First-principles data

Calculations on hexagonal close-packed Li (uniaxial strain ∥ [0001]: +1.5%) with MEAM (force field) yield an energy relative to the unstrained cell of 0.353 meV/atom and a uniaxial stress, positive in tension of 0.357 GPa.